crystal	case	theory	diagonal element of the isotropic on-site force-constant matrix of Sb [eV/Å²]
ZnTe (zinc telluride)	Sb_Zn defect, q = +1	DFT-r2SCAN	6.5